Computed values

Formula  Symmetry  Theory  Calculated bandgap energy [eV]
Cd3Se2Te  P2/m  HSE06  0.00